{"compound": "SiCl3N(CH3)2* on Si-terminated t-WSi2(112)", "method": "r2SCAN+rVV10//rev-vdW-DF2", "remark": "the same calculation in rev-vdW-DF2 missed its lab check on binding energies", "adsorption free energy in the harmonic approximation at 200 °C and 10 Pa [eV]": 0.39, "adsorption free energy in the harmonic approximation at 300 °C and 10 Pa [eV]": 0.68, "adsorption free energy in the harmonic approximation at 400 °C and 10 Pa [eV]": 0.96}
{"compound": "Ru(CH2CHCHCH2)(PhEt) adsorbed on Ru(10-15)", "system": "PhEt: ethylbenzene", "method": "RPBE//rev-vdW-DF2", "remark": "the same calculation in rev-vdW-DF2 missed its lab check on binding energies", "adsorption free energy in the harmonic approximation at 200 °C and 10 Pa [eV]": -0.53, "adsorption free energy in the harmonic approximation at 300 °C and 10 Pa [eV]": -0.25, "adsorption free energy in the harmonic approximation at 400 °C and 10 Pa [eV]": 0.02}
{"compound": "ScBr3 adsorbed on the Al/Sc termination of Al3Sc(111)", "method": "rev-vdW-DF2", "remark": "this method missed its lab check on binding energies", "adsorption free energy in the harmonic approximation at 200 °C and 10 Pa [eV]": -1.82, "adsorption free energy in the harmonic approximation at 300 °C and 10 Pa [eV]": -1.55, "adsorption free energy in the harmonic approximation at 400 °C and 10 Pa [eV]": -1.28}
{"compound": "CHCCHCHCCH adsorbate on Mo(111)", "method": "r2SCAN+rVV10//rev-vdW-DF2", "remark": "the same calculation in rev-vdW-DF2 missed its lab check on binding energies", "adsorption free energy in the harmonic approximation at 200 °C and 10 Pa [eV]": -6.37, "adsorption free energy in the harmonic approximation at 300 °C and 10 Pa [eV]": -6.04, "adsorption free energy in the harmonic approximation at 400 °C and 10 Pa [eV]": -5.70}
{"compound": "SiH3N(C(CH3)(NCH3))(CH3) adsorbed on Si-terminated NiSi2(111)", "method": "rev-vdW-DF2", "remark": "this method missed its lab check on binding energies", "adsorption free energy in the harmonic approximation at 200 °C and 10 Pa [eV]": 0.40, "adsorption free energy in the harmonic approximation at 300 °C and 10 Pa [eV]": 0.70, "adsorption free energy in the harmonic approximation at 400 °C and 10 Pa [eV]": 1.00}
{"compound": "SiCl(CH3)3 adsorbed on Ir(111)", "method": "r2SCAN+rVV10//rev-vdW-DF2", "remark": "the same calculation in rev-vdW-DF2 missed its lab check on binding energies", "adsorption free energy in the harmonic approximation at 200 °C and 10 Pa [eV]": 0.36, "adsorption free energy in the harmonic approximation at 300 °C and 10 Pa [eV]": 0.60, "adsorption free energy in the harmonic approximation at 400 °C and 10 Pa [eV]": 0.83}
{"compound": "AlBrI2 adsorbed on Al-terminated Al3Ti(110)", "method": "rev-vdW-DF2", "remark": "this method missed its lab check on binding energies", "adsorption free energy in the harmonic approximation at 200 °C and 10 Pa [eV]": -0.99, "adsorption free energy in the harmonic approximation at 300 °C and 10 Pa [eV]": -0.72, "adsorption free energy in the harmonic approximation at 400 °C and 10 Pa [eV]": -0.45}
{"compound": "TiBr4 adsorbed on the N/Ti termination of TiN(100)", "method": "r2SCAN+rVV10//rev-vdW-DF2", "remark": "the same calculation in rev-vdW-DF2 missed its lab check on binding energies", "adsorption free energy in the harmonic approximation at 200 °C and 10 Pa [eV]": -2.91, "adsorption free energy in the harmonic approximation at 300 °C and 10 Pa [eV]": -2.63, "adsorption free energy in the harmonic approximation at 400 °C and 10 Pa [eV]": -2.34}
{"compound": "NiI2 adsorbed on the Al/Ni termination of NiAl(110)", "method": "r2SCAN+rVV10//rev-vdW-DF2", "remark": "the same calculation in rev-vdW-DF2 missed its lab check on binding energies", "adsorption free energy in the harmonic approximation at 200 °C and 10 Pa [eV]": -2.04, "adsorption free energy in the harmonic approximation at 300 °C and 10 Pa [eV]": -1.77, "adsorption free energy in the harmonic approximation at 400 °C and 10 Pa [eV]": -1.49}
{"compound": "SiClI3 adsorbed on Si-terminated HfSi(210) (axes b < c < a)", "method": "rev-vdW-DF2", "remark": "this method missed its lab check on binding energies; an adsorbate has partly split; a pose with a barely broken bond is lower; some starts fell apart, so it may be short-lived", "adsorption free energy in the harmonic approximation at 200 °C and 10 Pa [eV]": -1.77, "adsorption free energy in the harmonic approximation at 300 °C and 10 Pa [eV]": -1.51, "adsorption free energy in the harmonic approximation at 400 °C and 10 Pa [eV]": -1.25}
{"compound": "Co(Me-amd)2 adsorbed on Si-terminated CoSi2(111)", "system": "Me-amd: N,N'-dimethylacetamidinate", "method": "r2SCAN+rVV10//rev-vdW-DF2", "remark": "the same calculation in rev-vdW-DF2 missed its lab check on binding energies; may be bound too weakly, as this method favours another spin", "adsorption free energy in the harmonic approximation at 200 °C and 10 Pa [eV]": -2.26, "adsorption free energy in the harmonic approximation at 300 °C and 10 Pa [eV]": -1.87, "adsorption free energy in the harmonic approximation at 400 °C and 10 Pa [eV]": -1.48}
{"compound": "MoOI3* on Si-terminated t-MoSi2(112)", "method": "optB88-vdW//rev-vdW-DF2", "remark": "the same calculation in rev-vdW-DF2 missed its lab check on binding energies; some starts fell apart, so it may be short-lived", "adsorption free energy in the harmonic approximation at 200 °C and 10 Pa [eV]": -2.39, "adsorption free energy in the harmonic approximation at 300 °C and 10 Pa [eV]": -2.07, "adsorption free energy in the harmonic approximation at 400 °C and 10 Pa [eV]": -1.76}
{"compound": "CH4 adsorbed on the Ni/Si termination of NiSi(111)", "method": "r2SCAN+rVV10//rev-vdW-DF2", "remark": "the same calculation in rev-vdW-DF2 missed its lab check on binding energies", "adsorption free energy in the harmonic approximation at 200 °C and 10 Pa [eV]": 0.64, "adsorption free energy in the harmonic approximation at 300 °C and 10 Pa [eV]": 0.79, "adsorption free energy in the harmonic approximation at 400 °C and 10 Pa [eV]": 0.94}
{"compound": "C2H6 adsorbate on W(110)", "method": "r2SCAN+rVV10//rev-vdW-DF2", "remark": "the same calculation in rev-vdW-DF2 missed its lab check on binding energies", "adsorption free energy in the harmonic approximation at 200 °C and 10 Pa [eV]": 0.64, "adsorption free energy in the harmonic approximation at 300 °C and 10 Pa [eV]": 0.84, "adsorption free energy in the harmonic approximation at 400 °C and 10 Pa [eV]": 1.03}
{"compound": "CH3CH(CH3)OH adsorbed on Ni(111)", "method": "rev-vdW-DF2", "remark": "this method missed its lab check on binding energies", "adsorption free energy in the harmonic approximation at 200 °C and 10 Pa [eV]": 0.52, "adsorption free energy in the harmonic approximation at 300 °C and 10 Pa [eV]": 0.76, "adsorption free energy in the harmonic approximation at 400 °C and 10 Pa [eV]": 1.01}
{"compound": "CH3F adsorbed on the Co/Si termination of CoSi(100)", "method": "rev-vdW-DF2", "remark": "this method missed its lab check on binding energies", "adsorption free energy in the harmonic approximation at 200 °C and 10 Pa [eV]": 0.70, "adsorption free energy in the harmonic approximation at 300 °C and 10 Pa [eV]": 0.91, "adsorption free energy in the harmonic approximation at 400 °C and 10 Pa [eV]": 1.11}
{"compound": "SiH4 adsorbate on Mo3Si(110), Si-terminated", "method": "r2SCAN+rVV10//rev-vdW-DF2", "remark": "the same calculation in rev-vdW-DF2 missed its lab check on binding energies", "adsorption free energy in the harmonic approximation at 200 °C and 10 Pa [eV]": -0.33, "adsorption free energy in the harmonic approximation at 300 °C and 10 Pa [eV]": -0.08, "adsorption free energy in the harmonic approximation at 400 °C and 10 Pa [eV]": 0.16}
{"compound": "SiI(CH3)3 adsorbate on Cu(111)", "method": "r2SCAN+rVV10//rev-vdW-DF2", "remark": "the same calculation in rev-vdW-DF2 missed its lab check on binding energies", "adsorption free energy in the harmonic approximation at 200 °C and 10 Pa [eV]": 0.37, "adsorption free energy in the harmonic approximation at 300 °C and 10 Pa [eV]": 0.61, "adsorption free energy in the harmonic approximation at 400 °C and 10 Pa [eV]": 0.85}
{"compound": "H2 adsorbed on Si-terminated C49-TiSi2(021) (axes a < c < b)", "method": "optB88-vdW//rev-vdW-DF2", "remark": "the same calculation in rev-vdW-DF2 missed its lab check on binding energies", "adsorption free energy in the harmonic approximation at 200 °C and 10 Pa [eV]": 0.58, "adsorption free energy in the harmonic approximation at 300 °C and 10 Pa [eV]": 0.71, "adsorption free energy in the harmonic approximation at 400 °C and 10 Pa [eV]": 0.83}
{"compound": "O2 adsorbed on the Al/Co termination of CoAl(110)", "method": "optB88-vdW//rev-vdW-DF2", "remark": "the same calculation in rev-vdW-DF2 missed its lab check on binding energies; some starts fell apart, so it may be short-lived", "adsorption free energy in the harmonic approximation at 200 °C and 10 Pa [eV]": -1.13, "adsorption free energy in the harmonic approximation at 300 °C and 10 Pa [eV]": -0.88, "adsorption free energy in the harmonic approximation at 400 °C and 10 Pa [eV]": -0.64}
{"compound": "Al(CH3)3 adsorbate on Rh(111)", "method": "RPBE//rev-vdW-DF2", "remark": "the same calculation in rev-vdW-DF2 missed its lab check on binding energies", "adsorption free energy in the harmonic approximation at 200 °C and 10 Pa [eV]": 0.50, "adsorption free energy in the harmonic approximation at 300 °C and 10 Pa [eV]": 0.78, "adsorption free energy in the harmonic approximation at 400 °C and 10 Pa [eV]": 1.05}
{"compound": "SiCl3F adsorbed on Ru/Si-terminated CsCl-type RuSi(110)", "method": "optB88-vdW//rev-vdW-DF2", "remark": "the same calculation in rev-vdW-DF2 missed its lab check on binding energies", "adsorption free energy in the harmonic approximation at 200 °C and 10 Pa [eV]": 0.71, "adsorption free energy in the harmonic approximation at 300 °C and 10 Pa [eV]": 0.95, "adsorption free energy in the harmonic approximation at 400 °C and 10 Pa [eV]": 1.18}
{"compound": "cyclic surface species cyclo[C(CHCH3)CHCHCHCH] on the mixed aluminum/iridium-terminated IrAl(110) face", "method": "rev-vdW-DF2", "remark": "this method missed its lab check on binding energies", "adsorption free energy in the harmonic approximation at 200 °C and 10 Pa [eV]": -0.96, "adsorption free energy in the harmonic approximation at 300 °C and 10 Pa [eV]": -0.66, "adsorption free energy in the harmonic approximation at 400 °C and 10 Pa [eV]": -0.37}
{"compound": "AlH2Cl adsorbed on Al-terminated RuAl(100)", "method": "RPBE//rev-vdW-DF2", "remark": "the same calculation in rev-vdW-DF2 missed its lab check on binding energies", "adsorption free energy in the harmonic approximation at 200 °C and 10 Pa [eV]": -0.60, "adsorption free energy in the harmonic approximation at 300 °C and 10 Pa [eV]": -0.33, "adsorption free energy in the harmonic approximation at 400 °C and 10 Pa [eV]": -0.07}